Calculated properties

Calculations on the Mg_Hf–F_O pair in monoclinic hafnium dioxide (P21/c) with r2SCAN yield a metastable acceptor level (0/1-) above Ev of 0.10 eV.
Calculations on the inverse spinel magnesium indium oxide(210) surface (P4122) (half a layer of Mg2O4 termination above MgIn3O4, from the bulk band edges) with r2SCAN yield an electron affinity χ of 4.67 eV.
With PBE0, we obtain for a vacancy of Hf next to interstitial H in HfZrO4 (Pc) (an ordered alloy) (remark: v_Hf–H_i(-5) may not be converged) a transition level (3-/5-) above Ev of 5.44 eV.
Calculations on the Va_In–Be_In pair in zinc-blende indium(III) phosphide with HSE06 (remark: Be_In–v_In can rearrange into a lower defect; v_In can rearrange into a lower defect) yield a complex binding energy (Fermi level at the conduction band minimum, positive if bound) of -0.70 eV.